Calculated properties

indium gallium zinc oxide (space group R3m), Pb-on-Ga substitution, ordered host, defect in charge state +1 by GGA-PBEsol (remark: its small supercell probably lowers the symmetry) => on-site force constant of Pb (softest direction) 23.6 eV/Å², on-site force constant of Pb (intermediate direction) 23.7 eV/Å², on-site force constant of Pb (stiffest direction) 27.7 eV/Å²